* AgCu2In [F-43m], P = 2 GPa: r2SCAN density of states N(E) averaged over approximately EF ± 0.2 eV 0.254 states/eV per atom, mean Fermi speed 13.45 10⁵ m/s
* TlIn2 [P6/mmm]: PBE (remark: doubtful) density of states N(E) averaged over approximately EF ± 0.2 eV 0.526 states/eV per atom, mean Fermi speed 9.235 10⁵ m/s
* NbS2, 2D slab: PBEsol density of states N(E) averaged over approximately EF ± 0.2 eV 0.587 states/eV per atom
* delta-HfN: PBE density of states N(E) averaged over approximately EF ± 0.2 eV 0.312 states/eV per atom, mean Fermi speed 10.65 10⁵ m/s
* FeCo7 [P4/mmm], under uniaxial strain of -1.5% in the [100] direction, other dimensions fixed: PBE density of states N(E) averaged over approximately EF ± 0.2 eV 1.079 states/eV per atom, DOS spin polarization near EF -62.03 %, largest local spin magnetic moment μ_spin 2.541 Bohr magnetons
* HfTaTi2Si4 [Pmmm]: LDA+SOC density of states N(E) averaged over approximately EF ± 0.2 eV 0.568 states/eV per atom
* CoNiAu2Sn4 [C2/m]: r2SCAN density of states N(E) averaged over approximately EF ± 0.2 eV 0.479 states/eV per atom
* hexagonal close-packed Y, P = 1.5 GPa: PBE density of states N(E) averaged over approximately EF ± 0.2 eV 1.954 states/eV per atom
* NbWSSe3 [P3m1], -3% biaxial strain parallel to (0001): r2SCAN+rVV10 density of states N(E) averaged over approximately EF ± 0.2 eV 0.491 states/eV per atom
* K2TaVO6 [P4mm]: LDA (remark: doubtful) density of states N(E) averaged over approximately EF ± 0.2 eV 0.041 states/eV per atom
* fluorite-type NiSi2: r2SCAN density of states N(E) averaged over approximately EF ± 0.2 eV 0.271 states/eV per atom, mean Fermi speed 6.749 10⁵ m/s
* Pt2SSeTe2 [Pm], -1% biaxial strain in the (001) plane: rev-vdW-DF2 density of states N(E) averaged over approximately EF ± 0.2 eV 0.324 states/eV per atom, E_strain 1.797 meV/atom, average in-plane stress (tensile positive) -1.176 GPa